{"compound": "ZrGeTe4", "space_group": "Cmc21, #36", "method": "HSE06+D3", "ΔHf [eV atom⁻¹]": -0.6}
{"compound": "Tc3Mn", "space_group": "Pm-3m, #221", "method": "DFT-r2SCAN", "ΔHf [eV atom⁻¹]": 0.1}
{"compound": "LuBO3", "space_group": "Cmcm, #63", "method": "DFT-r2SCAN", "ΔHf [eV atom⁻¹]": -3.3}
{"compound": "KSi", "space_group": "P-43n, #218", "method": "DFT-r2SCAN", "ΔHf [eV atom⁻¹]": -0.1}